{"formula": "the reaction CHOH* → CH* + OH* on Si-terminated HfSi(210) (axes b < c < a)", "xc": "rev-vdW-DF2", "remark": "this method missed its lab check", "forward activation barrier from the adsorbed reactant [eV]": 0.22}
{"formula": "the reaction N2H4* → NH2NH* + H* on Rh(111) precovered with 1.3 hfac per nm²", "case": "1.57 nm² cell, hfac: hexafluoroacetylacetonate", "xc": "r2SCAN+rVV10//rev-vdW-DF2", "remark": "the same calculation in rev-vdW-DF2 missed its lab check on clean surfaces' barriers; the slab's lower magnetic state isn't used", "forward activation barrier from the adsorbed reactant [eV]": 1.14, "reverse activation barrier from the separately adsorbed products [eV]": 1.32}